DFT results

CH2 adsorbed on Ru/Si-terminated CsCl-type RuSi(110) precovered with 8.2 CH3 per nm², 0.97 nm² cell by optB88-vdW//rev-vdW-DF2 (remark: the same calculation in rev-vdW-DF2 missed its lab check on clean surfaces; the surface itself rearranges) -> formation energy w.r.t. CH₄(g) + H₂(g) 1.63 eV, ΔE_ads relative to the clean surface (positive = weaker adsorption) 0.32 eV
bare Ni(111), Zn atom (in C2H5Zn; bonded to C, and to 3 Ni of the surface) of the adsorbed product of the step ZnEt2 → ZnEt* + Et*, coverage 1.20 per nm² by PBEsol ΔSCF on r2SCAN+rVV10 geometries (remark: its lab check passed, but had no case like this; its calibration, in a metal, may not carry over; the product may have lower forms) -> Zn 2p3/2 binding energy (referenced to the Fermi level, calibrated to one measured line) 1020.94 eV
Mo(110) with an adatom, reaction Mo(CO)2* → Mo(CO)2(g) at the added Mo atom (originally bonded to 4 Mo), 1.75 nm² cell by rev-vdW-DF2//r2SCAN+rVV10 (remark: not checked against measurements; a state may be metastable) -> E_des(etch product) 7.08 eV
bixbyite indium sesquioxide, gallium–molybdenum defect pair (Ga(In)–Mo(In)), charge state +3, at the In site coordinated by 6 O at 2.13–2.23 Å by r²SCAN (remark: such values missed their lab check, which had only other elements) -> initial-state In 3d core-level shift ΔE_B with respect to the perfect crystal for the atom at 3.8 Å from the defect centre 0.86 eV, initial-state In 3d core-level shift ΔE_B with respect to the perfect crystal for the atom at 4.6 Å from the defect centre 0.80 eV, initial-state In 3d core-level shift ΔE_B with respect to the perfect crystal for the atom at 4.8 Å from the defect centre 0.79 eV